DFT results

| compound | space group | case | functional | remark | surface energy [J/m²] | measured |
|---|---|---|---|---|---|---|
| Heusler MnNi2Sb | Fm-3m | (110) surface, 4.2 Å film | DFT (PBEsol) | - | 1.24 | - |
| In2BP2As | I-4m2, no. 119 | (100) face, 7.6 Å thick film | DFT (PBE) | doubtful: it includes the strain energy of another functional's geometry | 0.29 | - |
| epsilon-titanium(II) oxide | - | (10-10) face, 15.6 Å thick film | DFT (PBE) | doubtful: it includes the strain energy of another functional's geometry | 2.12 | - |
| AlCuCo | I4mm, no. 107 | (110) face, 6.0 Å thick film | DFT (r2SCAN) | doubtful: it includes the strain energy of another functional's geometry | 1.73 | - |
| Pb2Pd | I4/mcm, no. 140 | (101) face, 6.8 Å thick film | DFT-LDA | doubtful: it includes the strain energy of another functional's geometry | 0.82 | - |
| WTiO4 | Cmmm | (010) surface, 3.4 Å film | optB88-vdW | - | 1.25 | - |
| In3P2As | I-4m2, no. 119 | (100) face, 4.3 Å thick film | DFT (PBE) | - | 0.43 | - |
| fluorite-type strontium difluoride | - | (111) face, 16.6 Å thick film | WC | doubtful: it includes the strain energy of another functional's geometry | 0.36 | surface energy 0.42 J/m² (single crystal, (111) face, cleavage) |
| Ga3As2P | I-4m2 | (100) surface, 6.0 Å film | DFT (PBE) | - | 0.66 | - |
| MgSr2B2S6 | C2/m, no. 12 | (100) face, 9.7 Å thick film | DFT (PBEsol) | - | 0.49 | - |
| TaWMo | Fmm2 | (010) surface, 11.3 Å film | PET-OMAD-S (machine-learned potential) | - | 3.03 | - |
| cubic cobalt monogermanide | - | (001) face, 4.6 Å thick film | DFT (PBE) | - | 1.24 | - |
| AlGaS3 | Cc, no. 9 | (010) face, 6.4 Å thick film | DFT (PBEsol) | - | 0.44 | - |
| CsVAs2Te7 | C2 | (100) surface, 15.9 Å film | PET-OMat-S (machine-learned potential) | - | 0.18 | - |
| rock-salt KCl | Fm-3m | (001) surface, 9.4 Å film | DFT (PBE) | doubtful: it includes the strain energy of another functional's geometry | 0.16 | surface energy 0.11 J/m² ((001) face, extrapolated to 0 K, cleavage or contact angle) |
| PdTeSe | C2/m, no. 12 | (010) face, 7.9 Å thick film | PET-OMat-S (machine-learned potential) | - | 0.64 | - |
| Sc4YN5 | I4/m, no. 87 | (001) face, 4.6 Å thick film | DFT (PBE) | - | 1.02 | - |
| B2 ZnTi | - | (110) face, 13.2 Å thick film | SCAN | doubtful: it includes the strain energy of another functional's geometry | 2.14 | - |
| WTiCP | R3m, no. 160 | (11-20) face, 4.7 Å thick film | PET-OMat-S (machine-learned potential) | - | 1.90 | - |
| C54 TiSi2 | Fddd | (001) surface, 6.4 Å film | DFT (PBE) | doubtful: it includes the strain energy of another functional's geometry | 1.89 | - |
| layered hexagonal aluminium nitride | P63/mmc, no. 194 | (10-10) face, 11.4 Å thick film | PET-OMat-S+D3(BJ) (machine-learned potential) | - | 2.34 | - |
| SnPb2S2Se | Cm, no. 8 | (010) face, 8.5 Å thick film | SevenNet-0 (machine-learned potential) | - | 0.16 | - |
| hcp lanthanum metal | P63/mmc, no. 194 | (0001) face, 12.1 Å thick film | DFT (PBE) | - | 0.70 | - |
| Si3GeC2 | Cc | (010) surface, 5.0 Å film | DFT (PBE) | doubtful: it includes the strain energy of another functional's geometry | 1.29 | - |
| A-type Y2O3 | P-3m1 | (0001) surface, 5.8 Å film | DFT (r2SCAN) | - | 0.91 | Y2O3 (cubic, Ia-3): mean surface energy 1.66 J/m² (surface enthalpy) |
| L10 iron palladium | - | (110) face, 7.6 Å thick film | MEAM (force field) | - | 2.06 | - |
| anti-CdI2-type dititanium monoxide | P-3m1, no. 164 | (10-10) face, 15.3 Å thick film | MACE-MPA-0 (machine-learned potential) | - | 2.07 | - |
| FeB-type hafnium monosilicide | - | (010) face, 3.8 Å thick film | DFT (PBE) | - | 1.95 | - |
| SnSiO4 | Cmmm, no. 65 | (010) face, 9.7 Å thick film | PW91 | doubtful: it includes the strain energy of another functional's geometry | 1.25 | - |
| vanadium(III) nitride | F-43m, no. 216 | (110) face, 13.8 Å thick film | MACE-MPA-0 (machine-learned potential) | - | 1.10 | - |
| HgCdSSe | R3m, no. 160 | (11-20) face, 8.4 Å thick film | Stillinger-Weber (force field) | - | 0.72 | - |
| Nb2Se3 | P21/m, no. 11 | (010) face, 3.4 Å thick film | PET-MAD-S 1.6 (machine-learned potential) | - | 0.64 | - |